## D019 Fe₃Ga, chromium substitutional on iron (Cr(Fe)), 1 in 18
GGA-PBEsol results
remark: doubtful
density of states within about 0.4 eV of the Fermi level: 0.834 states/eV per atom
spin polarisation near the Fermi level: -8.81 %
net spin moment of the cell: 32.85 μB
largest spin moment on one atom: 2.183 μB

## ordered Mg₂In₂.₅Ga₀.₅ (P1̄), neutral indium-site vacancy (V(In)) (next to 1 Ga, 4 In and 7 Mg), 30-atom cell
rMS-RPBEl results
density of states within about 0.4 eV of the Fermi level: 0.388 states/eV per atom